SrCaAg2As2 (space group P-3m1), (11-20) surface, 4.5 Å film / HISS / EA: 2.95 eV
In1 Li1 O6 Si2 (space group C2/c), (001)-oriented surface, t$_{film}$ = 10.1 Å / vdW-DF / EA: 4.36 eV